{"formula": "α-In2Se3 homobilayer (both tetrahedrally coordinated sides at the outer surfaces) switching from AbBcA BaCcB to AbBcA CbAaC by interlayer sliding", "case": "at +1% biaxial strain, sites lettered from the bottom, anions in capitals", "xc": "LDA", "remark": "the same calculation in r2SCAN+rVV10 missed its lab check", "shear soliton width (Frenkel-Kontorova model) [nm]": 2.97}
{"formula": "parallel-aligned WSe2 bilayer undergoing in-plane interlayer translation from AbA BcB to AbA CaC registry", "case": "at +4% biaxial strain, sites lettered from the bottom, anions in capitals", "xc": "optB86b-vdW", "remark": "the same calculation in r2SCAN+rVV10 missed its lab check; sensitive to the choice of valence shells", "shear soliton width (Frenkel-Kontorova model) [nm]": 3.53}